Computed values

compound & space group & case & method & remark & result \\
\hline
beta-Si$_{3}$N$_{4}$ & - & C interstitial, charge state -2, free-carrier scattering neglected, defect concentration 1 × 10²⁰ cm⁻³, T = 300 K, RTA & r2SCAN + T-matrix and Boltzmann transport & this method missed its lab check on dopants that give free carriers; the defect's scattering is probably a little low; this method makes the pure crystal's conductivity far too high & phonon frequency at 50% cumulative lattice thermal conductivity 3.2 THz; phonon MFP Λ at κ$_{cum}$/κ$_{L}$ = 50% 250 nm \\
4H-SiC(0001) with one OH on every top-layer Si atom & - & ordered monolayer of the silanetriol C6H8O3Si (O-H* + R-Si(OH)3 → O-Si(OH)2R* + H2O, R = phenyl), Γ = 4.07 molecules nm⁻², 2/cell & BEEF-vdW on rev-vdW-DF2 geometries & this kind of calculation missed its lab check; on the hexagonally stacked one of this polytype's two terraces; such changes were mostly too negative; the silanes aren't cross-linked; the uncoated slab has two close forms, which differ in work function & vacuum level shift ΔE$_{vac}$ on coating, excluding band bending -0.09 eV \\
Co-for-Al substitution at the Σ5 (310)[001] symmetric tilt grain boundary in RhAl of CsCl type & - & solute swapped for an Al atom 1.3 Å from the plane of the boundary, one per 0.84 nm² of boundary area & DFT-r2SCAN & not checked against measurements & impurity segregation energy with respect to a substitutional lattice site in bulk RhAl (negative if bound) -0.27 eV \\
gaseous MoO2ClI & - & name: chloroiododioxomolybdenum & binary-encounter-Bethe (BEB) theory on G0W0 levels//ωB97X-D3(BJ) & not checked against measurements & electron-impact TICS at 12 eV 0.423 Å²; electron-impact TICS at 15 eV 2.27 Å²; electron-impact TICS at 20 eV 5.90 Å²; electron-impact TICS at 30 eV 10.6 Å²; electron-impact TICS at 50 eV 14.4 Å²; electron-impact TICS at 70 eV 15.2 Å² \\
wurtzite AlN & P63mc & S on N's site, net spin 0 μB at charge +1 and 1 μB at charge 0 & HISS & from an extrapolated curve; such barriers missed their lab check, and real ones can be far lower & classical barrier to electron trapping by the defect in charge state +1, from configuration-coordinate curves 0.08 eV; activation barrier for capture of an electron at charge +1, Marcus model 0.08 eV \\
hydroxylated α-Al2O3(1-102), with 4.1 terminal OH and 4.1 bridging OH per nm², after adsorbing 1.6 HCl per nm² & - & reaction HCl(g) → HCl(surface, split or whole), 1.22 nm² slab cell & r2SCAN+rVV10 & not checked against measurements; the starting surface has a lower form & average reaction energy from zero to this coverage -2.33 eV; mean energy of reaction for raising the coverage from 0.8 per nm² to this value -2.32 eV \\
Ge & - & vacancy–H complex (V$_{Ge}$–H$_{i}$), total spin moment of 1 μB in the -2 charge state and 0 μB in the -3 charge state & HISS & such barriers missed their lab check, and real ones can be far lower & classical barrier to electron trapping by the defect in charge state -2, from configuration-coordinate curves 0.01 eV \\
amorphous In-Ga-Zn oxide (In:Ga:Zn = 4:1:1) & - & O atom (bonded to 2 In, 1 Ga and 1 Zn; 3.44 Å from the defect) at interstitial H (charge -1; as H on metal; nearest metals In at 1.8 Å, Zn at 2.0 Å, In at 2.6 Å, Ga at 3.0 Å and Ga at 3.2 Å) & DFT-r2SCAN & not checked against measurements; a learned potential made the glass; usually not the lowest form at this charge; without the cell's charged background, about 0.2 eV higher per unit of positive charge; with the core hole its sign may differ & initial-state oxygen 1s core-electron binding energy minus its mean value in the film without defects 0.13 eV; initial-state contribution to the O 1s binding energy shift, referenced to the same atom with no defect present 0.12 eV \\
amorphous gallium-zinc oxide (1:1 Ga:Zn) & - & Ga atom (bonded to 4 O; 3.52 Å from the defect) at interstitial H (charge -1; as H on metal; nearest metals Zn at 1.6 Å, Zn at 1.7 Å, Ga at 2.8 Å, Ga at 3.3 Å and Zn at 3.4 Å) & HSE06 on r2SCAN geometries & such values missed their lab check; a learned potential made the glass; usually not the lowest form at this charge; includes a lasting rearrangement of the glass & quadrupole interaction constant C_Q of the ⁷¹Ga nucleus 20.1 MHz \\
InGaZnO4 & P2/m & W on In's site next to interstitial F, with its cations ordered, on the In site with 6 O neighbours at a mean 2.19 Å, net spin 0 μB at charge +2 and 1 μB at charge +1, in a metastable form at charge +1 & HSE06 + one-dimensional multiphonon theory & such values missed their lab check badly, and real capture can be far faster & direct multiphonon hole capture coefficient at 300 K for the defect in charge state +1 9.5e-18 cm³/s \\
Ir(100) + 27.2 O/nm² (adsorbed on the bare surface) & - & removal of one surface atom as Ir(g), 1.18 nm² slab cell & rev-vdW-DF2//r2SCAN+rVV10 & not checked against measurements; a rebuilt layer, which a real surface needn't reach; an upper bound & removal energy at the easiest site found, with any ligands taken from the surface 7.49 eV \\
reaction Rh(acac)(cod)* → Rh(cod)* + acac* on Rh(211) precovered with 7.9 O per nm² & - & 1.78 nm² cell, acac: acetylacetonate, cod: 1,5-cyclooctadiene & harmonic transition-state theory on rev-vdW-DF2 & this method missed its lab check on clean surfaces' barriers; the surface itself rearranges; only an estimate, as no saddle converged; may be too fast, as any rise to the separated fragments isn't counted & 200 °C forward rate constant, log10(k/s⁻¹) 8.9; 300 °C forward rate constant, log10(k/s⁻¹) 9.9; 400 °C forward rate constant, log10(k/s⁻¹) 10.5 \\
aqueous cleavage of the Si-O bond of Si(OSiH3)2(CH3)-OSiH3 (a cluster model of a low-k organosilicate) by water (helped by F⁻) & - & 3 additional explicit water molecules, 1 M etchant, associative mechanism & PBE0-D3(BJ)/SMD//B3LYP-D4 & this method missed its lab check & Gibbs energy change from the separated reactants to the first intermediate (adduct) at 25 °C 68.1 kJ mol⁻¹; ΔG(separated reactants → TS2) at 25 °C with 2 H transfers in TS2 90.3 kJ mol⁻¹; ΔG of the second intermediate vs. separated reactants (adduct, 25 °C) 82.1 kJ mol⁻¹; relative Gibbs energy of TS3 (Si-O scission and H transfer, 25 °C, separated reactants = 0) 83.8 kJ mol⁻¹ \\
GaN (gallium nitride) & - & Fe–Si complex (Fe$_{Ga}$–Si$_{Ga}$), most favourable atomic arrangement for each defect charge & DD-r2SCAN & not checked against measurements & minimum principal component of the elastic dipole tensor, charge state +1, Fermi level at the valence band maximum (positive for expansion) -7.7 eV; intermediate principal value of the force dipole tensor (elastic dipole, positive for dilation of the crystal) in the +1 charge state, E$_{F}$ at the valence band top -4.2 eV; most positive principal value of the elastic dipole tensor for charge state +1, Fermi level pinned at the VBM (positive for an expansive defect) -3.2 eV \\
α-cristobalite SiO2(101) with 4.9 single silanols per nm² & - & band of the rock of CH3 bonded to N (mixed with the antisymmetric N-C stretch of CH3 bonded to N; the 3rd highest in wavenumber of 3 such; one mode per cell) at the reacting site after the step O-SiMe3* + Sn(NMe2)4 → O-Sn(NMe2)3* + SiMe3(NMe2) (earlier: SiMe3(NMe2) binds at O-H and loses NMe2 as HNMe2), 1.6 nm² cell & rev-vdW-DF2 & not checked against measurements; the product may have lower forms & absolute IR intensity A per cell (E-field perpendicular to the surface) 130 km/mol \\
clean (100) facet of the cubic polymorph of TaN (distorted structure) & - & N atom (bonded to 2 C and Si) of intact adsorbed SiH(NMe2)3, coverage = 0.65/nm2 & PBEsol ΔSCF on r2SCAN+rVV10 geometries & its lab check passed, but had no case like this; the thin slab distorts; the surface is metastable, as it has a lower form; the slab is probably too thin, so it may be 0.4 eV off; the hole is probably overscreened in this small cell & N 1s core-level binding energy relative to E$_{F}$ (calibrated against one experimental peak) 399.41 eV; XPS chemical shift of N 1s from the substrate component 0.77 eV \\